Computed values

| compound | space group | case | method | remark | result | expt. |
|---|---|---|---|---|---|---|
| Mg2FeClBr5 | P3m1 | neutral Mg vacancy (next to 6 Br), 36-atom cell, from the pure elements | PBE+rVV10L | doubtful: it includes the strain energy of another functional's geometry | E_form 5.8 eV | - |
| AlCu6Ir | P4/mmm, no. 123 | nickel substitutional on iridium, 1 in 4 | PBE | - | density of states within about 0.4 eV of the Fermi energy 0.374 states/eV per atom | - |
| Ga2PSb | P3m1 | neutral Ga vacancy (next to 3 P and 1 Sb), 36-atom cell | PBEsol | - | density of states within about 0.4 eV of the Fermi energy 0.190 states/eV per atom | - |
| NiRuSi2(110) | P4/mmm, no. 123 | 4.1 Å film | AM05 | - | E_vac − EF 4.9 eV | - |
| Nb2O5(010) | Pmmn, no. 59 | 6.4 Å film | r²SCAN | - | E_vac − E_CBM 3.7 eV | Nb2O5 (phase not stated): electron affinity = 4.33 eV |
| beta-MgPd3 | - | neutral palladium-on-magnesium antisite defect, 32-atom cell | PBEsol | - | average outward displacement of the defect's nearest neighbors -0.009 Å; displacement d_max of the most displaced host atom 0.009 Å | - |
| Mo3S2Se6W | Cm, no. 8 | bismuth substitutional on molybdenum (site 1 of 3), 1 in 6 | HSE06 | - | maximum local spin moment 0.407 μ_B | - |
| tetragonal AgI | P4/nmm, no. 129 | - | LDA | - | calculated lowest direct bandgap 0.995 eV | AgI (wurtzite, P63mc): band gap = 2.8 eV (300 K) |
| MoSe2Te2Ti | P3m1, no. 156 | bromine substitutional on selenium (next to 3 Ti), 1 in 8 | rev-vdW-DF2 | - | density of states within about 0.4 eV of the Fermi energy 0.457 states/eV per atom | - |
| PtRu2 | Immm, no. 71 | - | WC | - | density of states within about 0.4 eV of the Fermi energy 0.949 states/eV per atom | - |
| CaCdF4 | Pmmn | - | PBE | doubtful | hole eff. mass (directional harmonic avg.) 2.916 m0 | - |
| 6H-CdI2 | P3m1 | sheet, 3 layers | HSE06 | - | VBM depth below vacuum 6.9 eV | - |
| In2SeS | R3m | - | LDA (VWN) | - | effective mass of electrons 0.09 m0 | - |
| ScAlN2 | P4/mmm | - | PBE0 | - | calculated band gap 2.5 eV | - |
| YBr | P-3m1 | La substituting for Y, 12.5% La | PBEsol | doubtful: the cells may differ in a second way, such as a distortion that only some of them made, so their differences needn't come from the stated change | density of states within about 0.4 eV of the Fermi energy 0.899 states/eV per atom | - |
| HfRu2Si2Sr | P4mm, no. 99 | neutral ruthenium-on-hafnium antisite defect, 24-atom cell | revPBE | - | density of states within about 0.4 eV of the Fermi energy 0.639 states/eV per atom | - |
| orthorhombic Ag2O4S(001) | Fddd, no. 70 | 9.2 Å film | LDA | - | E_vac − E_CBM 5.2 eV | - |
| C2NbTi(10-10) | R-3m, no. 166 | 5.4 Å film | r²SCAN | doubtful: it includes the strain energy of another functional's geometry | surface energy 3.9 J/m2 | - |
| C3Si(11-20) | R3m, no. 160 | 8.5 Å film | r²SCAN | - | E_vac − E_CBM 5.0 eV | - |
| CdPbSe2 | Pmn21, no. 31 | - | PET-OMat-S (machine-learned potential) | - | G_Hill 12.79 GPa; VRH Young's modulus 34.18 GPa; Voigt-Reuss-Hill Poisson ratio ν_VRH 0.336; polycrystalline longitudinal sound velocity 2.711 km s⁻¹; isotropic aggregate VS 1.348 km s⁻¹; elastic-constant Debye temperature TD 148.0 K | - |
| N2SrV(010) | P21/c, no. 14 | 11.0 Å film | HSE06 | - | calculated band gap 0.0 eV | - |
| GaAlAs2 | P3m1 | Si substituting for Al, under -0.8% of biaxial strain in the (0001) plane, 1 in 9 | PBEsol | - | calculated largest energy gap near the Fermi level 0.772 eV; calculated highest occupied to lowest unoccupied eigenvalue gap 0.000 eV | - |
| Mo4S5Te3 | P3m1 | neutral Te vacancy (site 1 of 3), 36-atom cell, from the pure elements | LDA | doubtful: it includes the strain energy of another functional's geometry | E_form 2.1 eV | - |
| rhombohedral InSe | - | - | PBE+D3(BJ) | - | unit cell dimension a 4.045 Å; lattice parameter c 24.83 Å; calculated density 5.486 g/cm3; average nearest-neighbor distance ⟨dNN⟩ 2.662 Å; average bond length from Se to its 3 closest atoms 2.662 Å | a = 4.005, c = 24.96 Å (rhombohedral, X-ray diffraction), density = 5.53 g/cm³ (rhombohedral) |